Simulation summary

Task: estimate the MACE-MPA-0 (machine-learned potential) result for HfGeO$_{4}$ in No. 14.
Answer: formation energy -2.68 eV per atom

Q: What does r2SCAN+rVV10 give for Y$_{3}$CoC$_{4}$ in No. 12?
A: The formation energy is -0.41 eV per atom.

Q: What does PET-OMat-S (machine-learned potential) give for TiAg$_{2}$Pt in No. 123?
A: The formation energy is -0.12 eV per atom.

Task: estimate the PET-OMat-S (machine-learned potential) result for KRbCd$_{2}$Co$_{2}$Cl$_{12}$ in No. 5.
Answer: formation energy -1.25 eV per atom

Q: What does PET-OMat-S (machine-learned potential) give for W2Re2S3Te5 in P3m1 (remark: doubtful: it includes the strain energy of another functional's geometry)?
A: The formation energy is -0.10 eV per atom.

Task: estimate the r2SCAN meta-GGA result for Sn$_{2}$SeTe in No. 123.
Answer: formation energy -0.30 eV per atom

Q: What does HSE06 hybrid DFT give for ZrPd$_{3}$Ge$_{2}$Si$_{2}$ in No. 6 (remark: doubtful: it includes the strain energy of another functional's geometry)?
A: The formation energy is -0.51 eV per atom.

Q: What does DFT (PBEsol) give for Ba2P2O5 in P4/mmm?
A: The formation energy is -1.94 eV per atom.

Task: estimate the PET-OMat-S (machine-learned potential) result for MnFe2SiGe in Pmm2.
Answer: formation energy -0.19 eV per atom

Task: estimate the DFT (PBEsol) result for KInCl$_{3}$ in No. 146.
Answer: formation energy -1.46 eV per atom

Q: What does r2SCAN meta-GGA give for BaSrZn6In in P-3m1 (P-3m1 order with 100% unlike pairs)?
A: The formation energy is -0.22 eV per atom.

Task: estimate the r2SCAN meta-GGA result for AgAlIBr3 in P1.
Answer: formation energy -1.07 eV per atom

Q: What does SevenNet-0 (machine-learned potential) give for TaTiIr$_{10}$ in No. 47?
A: The formation energy is -0.45 eV per atom.

Q: What does MACE-MPA-0 (machine-learned potential) give for V$_{2}$CrP$_{6}$ in No. 191 (remark: doubtful: it relaxed to a cell whose proportions differ from the given one's by over 8%)?
A: The formation energy is 0.30 eV per atom.

Task: estimate the HSE06 hybrid DFT result for Fe$_{2}$Mn$_{3}$Pd$_{4}$ in No. 12 (remark: not the ground state; doubtful: it includes the strain energy of another functional's geometry).
Answer: formation energy -0.32 eV per atom

Q: What does r2SCAN-L give for Mn$_{3}$Fe$_{3}$Ga$_{2}$ in No. 47 (remark: doubtful: it includes the strain energy of another functional's geometry)?
A: The formation energy is -0.08 eV per atom.

Q: What does vdW-DF-cx give for CaSnTe$_{2}$ in No. 123?
A: The formation energy is -1.05 eV per atom.

Q: What does r2SCAN meta-GGA give for NaAlTe$_{2}$ in No. 122?
A: The formation energy is -0.84 eV per atom.

Q: What does PET-OMat-S (machine-learned potential) give for HfTi$_{3}$Mo$_{2}$Ge$_{4}$ in No. 38?
A: The formation energy is -0.55 eV per atom.

Task: estimate the r2SCAN meta-GGA result for Pd2Se3 in R-3m (remark: doubtful: it includes the strain energy of another functional's geometry).
Answer: formation energy -0.27 eV per atom

Task: estimate the SevenNet-0 (machine-learned potential) result for ZnIn$_{4}$P$_{4}$O in No. 160.
Answer: formation energy -0.30 eV per atom

Q: What does rVV10 give for C14H24CoN2O15As4 in C2/c?
A: The formation energy is -0.56 eV per atom.

Task: estimate the SevenNet-0 (machine-learned potential) result for Nb$_{2}$Co$_{2}$In in No. 127.
Answer: formation energy -0.12 eV per atom

Q: What does rev-vdW-DF2 give for GeSc$_{2}$Te$_{4}$ in No. 160?
A: The formation energy is -0.87 eV per atom.